Computed values

Compound	Space group	System	Functional	First inflection point of the As K-edge with a full core hole [eV]	Position of the lowest-energy peak in the arsenic K-edge X-ray absorption spectrum calculated with a full 1s core hole [eV]	Full-core-hole (FCH) As 1s photoabsorption cross section at the lowest-energy peak [Mb]	As K-edge XAS energy at maximum intensity, E_max (FCH) [eV]
HgNaAs	Pnma	element: As, hole: whole	r2SCAN, with a whole hole	11884.4	11888.9	0.0249	11888.9